Computed values

With DFT (r2SCAN), we obtain for the (110) surface of spinel Sc2ZnSe4 (terminated by half a plane of ScSe2, with ZnScSe2 beneath, from the bulk band edges) a VBM depth below vacuum of 5.94 eV.

With r²SCAN with HSE06 band edges, we obtain for interstitial H in Mg2OSe in Pmmn (in the growth that favours it most) a formation energy E_f of the defect with charge +1 for a Fermi level at the top of the valence band of 0.62 eV, a formation energy E_f of the defect with charge 0 for a Fermi level at the top of the valence band of 3.23 eV and a formation energy E_f of the defect with charge -1 for a Fermi level at the top of the valence band of 4.97 eV.

With r²SCAN with HSE06 band edges, we obtain for Co on W's site in La6WO12 in R-3 (remark: further charges may be stable) a zero-phonon line for electron capture in charge state -1 of 2.81 eV, a lattice reorganization energy λ (e⁻ capture, initial q = -1) of 0.62 eV, a mean phonon energy ħω for electron capture at q = -1 of 59 meV, a Huang–Rhys factor S (lower bound, electron capture, q = -1) of 10.5, a classical barrier height Eb for radiationless electron capture at defect charge -1 of 1.92 eV and a peak photon energy emitted if electron capture by the -1 charge state is radiative of 2.18 eV.

Calculations on substitutional La on the Ba site in TiBa2S4 in Pnma (Wyckoff 4c, x = 0.02, y = 0.25, z = 0.17) with r²SCAN+rVV10 with HSE06 band edges (remark: further charges may be stable) yield an unpaired electron number in the q = +1 state of 0.00 and an unpaired electron number in the q = 0 state of 1.

Calculations on N on O's site in Hg2P2O7·2H2O in P-1 (site 2i at 0.12 0.17 0.56) with hybrid DFT (HSE06) yield a (+/−) thermodynamic transition level above the valence band edge of 2.13 eV and a (+/−) thermodynamic transition level below the conduction band edge of 1.64 eV.

Calculations on the (100) surface of AgB3O5 in Pna21 (O-terminated, with O and B beneath, from the bulk band edges) with hybrid DFT (HSE06) yield an electron affinity (EA) of 5.01 eV.

Calculations on a disordered solid solution of AuAlGa in Fm-3m with DFT (r2SCAN) yield a cell volume per atom of 18.3 Å3/atom.

With DFT (r2SCAN), we obtain for the (001) surface of InCo2Sm in Pmma (In-terminated, with Sm beneath) a mean in-plane tensile surface stress of 0.5 N/m.

Calculations on substitutional F on the S site in Cd4Te2SeS in I-42m (Δμ at the growth limit of lowest defect ΔHf) with r²SCAN+rVV10 with HSE06 band edges yield a defect formation energy at mid-gap of 0.72 eV.

Calculations on the (31-1) surface of La2Si2O7 in C2/m (Si-terminated, with LaO beneath, from the bulk band edges) with DFT (r2SCAN) yield an electron affinity (EA) of 0.88 eV.

Calculations on the (100) surface of Al3InP4 in P-43m (terminated by Al (out of InAl), with 2 P beneath, from the bulk band edges) with hybrid DFT (HSE06) yield an electron affinity (EA) of 4.13 eV.

Calculations on F on O's site next to Sr on Hf's site in monoclinic HfO2 in P21/c with hybrid DFT (HSE06) (remark: the host may rearrange around F_O–Sr_Hf(+2); a lower state of F_O–Sr_Hf(+2) may be missing; the host may rearrange around Sr_Hf(+1)) yield an Eb (positive if bound) for F_{O}^{•} + Sr_{Hf}^{•} ⇌ (F_{O}-Sr_{Hf})^{••} of 0.42 eV.